Simulation summary

Crystal & System & Functional & Remark & Result \\
\hline
HfF$_{4}$ adsorbed on the amorphous Al$_{2}$O$_{3}$ surface carrying 7.2 OH per square nanometre & non-dissociative adsorption, θ = 0.90 nm⁻² & r²SCAN+rVV10 & one small patch, and a learned potential made the glass; the surface is metastable, as it has a lower form; a bond of the surface opens & minimum Hf-O distance between adsorbate Hf and surface O 2.29 Å; minimum F-Al distance between adsorbate F and surface Al 1.80 Å; largest change in hafnium-fluorine bond length on adsorption 0.315 Å \\
Hf(OMe)4 adsorbed on W(110), with half a layer of O in threefold hollows (2×1) & non-dissociative adsorption, θ = 0.88 nm⁻² & r²SCAN+rVV10 & - & minimum Hf-O distance between adsorbate Hf and surface O 2.20 Å; minimum O-W distance between adsorbate O and surface W 2.11 Å; largest change in hafnium-oxygen bond length on adsorption 0.261 Å; largest change in carbon-oxygen bond length on adsorption 0.043 Å \\